Within RPBE on rescaled r2SCAN geometries, interstitial N in RhAl (space group Pm-3m) (most stable site, N taken from NH3 with release of H2) (remark: not checked against measurements) is found to have a solution energy without ZPE correction of 3.88 eV and an energy of solution corrected for zero-point vibrations using r2SCAN frequencies of 3.47 eV.
an extra Al atom in hydrogenated amorphous silicon carbonitride (SiCN:H) with 39% H (charge 0, mean over cells' lowest sites) was studied in r2SCAN+rVV10 on r2SCAN geometries (remark: not checked against measurements; the glass is a bond-switching model; charge or spin leaves the guest in some cells), where its heat of solution relative to bulk Al equals 0.66 eV and its solution energy relative to a free aluminum atom equals -3.08 eV.
interstitial Au in amorphous Ru37Ta37N26 (relaxed from the largest voids, mean over sites) was studied in PBEsol on r2SCAN geometries (remark: not checked against measurements; a learned potential made the glass), where its heat of solution relative to bulk Au equals 1.24 eV.
Within PBEsol on r2SCAN geometries, interstitial Ir in a-SiCN:H with 39 at.% H (charge 0, mean over cells' lowest sites) (remark: not checked against measurements; the glass is a bond-switching model) is found to have a heat of solution relative to bulk Ir of 1.89 eV and a solution energy relative to a free iridium atom of -6.49 eV.
Within PBEsol on r2SCAN geometries, ruthenium on the molybdenum site in MoSi2 (space group I4/mmm, No. 139) (remark: not checked against measurements; may not be converged with the cell's size) is found to have a defect formation energy of dissolved Ru, chemical potentials fixed by bulk Ru and bulk Mo of 0.55 eV.
Manganese on the cobalt site in CoSi2 (space group Fm-3m, No. 225) was studied in r2SCAN (remark: not checked against measurements), where its defect formation energy of dissolved Mn, chemical potentials fixed by bulk Mn and bulk Co equals 1.37 eV.
an extra Mo atom in amorphous Pd80Si20 (relaxed from the largest voids, mean over sites) was studied in r2SCAN (remark: not checked against measurements; a learned potential made the glass), where its heat of solution relative to bulk Mo equals 1.49 eV.
Within DD-PBE0 on r2SCAN geometries, an extra Cu atom in amorphous ZnSnO3 (charge +2, Fermi level at mid-gap, mean over cells' lowest sites) (remark: not checked against measurements; a learned potential made the glass) is found to have a solution energy relative to a free copper atom of -4.42 eV.